Calculated properties

barium cuprate (space group Cmcm) was studied in DFT-r2SCAN, where its volume per atom equals 16.5 Å³ per atom. Within r2SCAN+rVV10, Cd2ZnTe3 (space group Cc) is found to have a bulk modulus B_0 of 46 GPa. wurtzite boron phosphide (space group P63mc) was studied in DFT-HSE06, where its BTE-calculated κ_latt in the direction of easiest heat flow at 300 K (DFT-HSE06) equals 504.44 W/m·K and its HSE06 gain in phonon thermal conductivity at 300 K on removing isotope scattering equals 10.0 %. MgAl7 (space group Fm-3m) (wavelength: 555, thickness: 10) was studied in DFT-r2SCAN, where its yellowness (b*) equals -1, its C* value in CIELAB colour space equals 2, its solar absorption efficiency of a flat surface equals 12 %, its daylight transmittance at a film thickness of 10 nm equals 6.9 %, its bandwidth of hyperbolic dispersion equals 0.00 eV and its ΔR between polarizations at 555 nm equals 0 points. Within r2SCAN's bands fitted to HSE06's (with spin-orbit coupling), ordered Hg0.5Zn0.5S (space group R3m) is found to have an E_g used (HSE06+SOC) of 1.38 eV. Within DFT-r2SCAN, Be3Si9B36C (space group R3m) is found to have a total magnetic moment per atom of 0.00 μ_B/atom. Within r2SCAN+U, ZrVO3 (space group R3c) is found to have a thermal-conductivity-weighted median phonon mean free path Λ_50 at 300 K (Boltzmann transport, r2SCAN with Hubbard U) of 65.8 nm and a relative weight of four-phonon processes in the scattering of heat-conducting phonons at 300 K (r2SCAN+U Boltzmann transport) of 3.0 %. Sr2BeO3 (space group C2/c) (temperature: 300) was studied in DFT-r2SCAN, where its lattice thermal conductivity along the most conductive direction at 300 K (BTE, r2SCAN) equals 3.44 W/m·K, its isotopically pure average lattice thermal conductivity at 300 K (r2SCAN, BTE) equals 2.63 W/m·K, its 4-phonon to total scattering rate ratio for heat-carrying modes (phonon BTE, r2SCAN, 300 K) equals 8.6 %, its thermal-conductivity-weighted median phonon mean free path at 300 K from r2SCAN BTE calculations equals 12.5 nm, its lattice thermal conductivity κ_a at 300 K from r2SCAN BTE calculations equals 2.90 W/m·K and its phonon thermal conductivity along b at 300 K from r²SCAN Boltzmann transport calculations equals 2.26 W/m·K. The (11-1) surface of Y4Ga2O (space group P21/m) was studied in DFT-PBEsol, where its work function equals 3.28 eV. Within DFT-r2SCAN, iron disilicide (space group Cmce) is found to have a bulk modulus B_0 of 197 GPa. Experiment gives FeSi2 (Cmce) a bulk modulus of 243.5 GPa. Within r2SCAN's bands fitted to HSE06's (with spin-orbit coupling), chalcopyrite AgGaS2 (space group I-42d) is found to have an E_g used (HSE06+SOC) of 2.28 eV. orthorhombic iridium monosilicide was studied in r2SCAN, harmonic, where its highest Γ-point phonon frequency without LO-TO splitting (r2SCAN) equals 435 cm⁻¹, its frequency of the most unstable phonon mode from r2SCAN (negative, or 0 if all modes are stable) equals -30 cm⁻¹, its lowest zone-center optical phonon frequency from r2SCAN (imaginary modes shown as negative) equals 86 cm⁻¹, its highest r2SCAN phonon frequency equals 455 cm⁻¹ and its ω_min at cell-doubling q-points (r2SCAN, negative if imaginary) equals 44 cm⁻¹. CsPtHg3 (space group Pm-3m) was studied in DFT-r2SCAN, where its G equals 17 GPa and its E equals 44 GPa. Within DFT-r2SCAN, Rb2LaNb2O7 (space group Cmcm) is found to have a ΔR between polarizations at 633 nm of 12 points, a ⟨ε_2^inter⟩ (λ = 800–2500 nm) of 0.7, a ⟨σ_abs⟩/V over the 700–1350 nm band for a small sphere in H₂O of 16.5 μm² per μm³ and a ⟨σ_abs⟩/V over the 400–700 nm band for a small sphere in H₂O of 2.2 μm² per μm³. Within phonons alone in r2SCAN, at 300 K, Hf5BN4 (space group R-3m) is found to have a mean free path of conduction electrons at 300 K with the r2SCAN meta-GGA of 4.9 nm. CdSb2O6 (space group P-31m) was studied in DFT-r2SCAN, where its ΔH_f equals -1.54 eV per atom.